Crystal  System  Method  Remark  Calculated reaction energy of the conversion reaction [eV]
bare beta-Ga2O3(010)  reaction Ga* + ZrCl4(g) → [1 Zr in Ga's place, with 1 Cl adsorbed]* + GaCl3(g) at a top Ga atom (originally bonded to 3 O), simulation cell with a 1.37 nm² cross-section parallel to the surface  HSE06-D3(BJ)//r2SCAN+rVV10  not checked against measurements; the surface is metastable, as it has a lower form  -2.53
clean (10-10) facet of wurtzite-structure ZnO  reaction Zn* + WF6(g) → [1 W in Zn's place, with 4 F adsorbed]* + ZnF2(g) at a top Zn atom (originally bonded to 3 O), simulation cell with a 1.34 nm² cross-section parallel to the surface  r2SCAN+rVV10  not checked against measurements  -0.59
clean m-HfO2(-111)  reaction Hf* + 2 B(CH3)3(g) → [2 B in Hf's place, with 2 CH3 adsorbed]* + Hf(CH3)4(g) at a top Hf atom (originally bonded to 6 O), simulation cell with a 1.31 nm² cross-section parallel to the surface  RPBE//r2SCAN+rVV10  not checked against measurements  3.49
adsorbate-free MgO(100)  reaction Mg* + Al(CH3)3(g) → [1 Al in Mg's place, with 1 CH3 adsorbed]* + Mg(CH3)2(g) at a top Mg atom (originally bonded to 5 O), simulation cell with a 1.41 nm² cross-section parallel to the surface  HSE06-D3(BJ)//r2SCAN+rVV10  not checked against measurements  1.12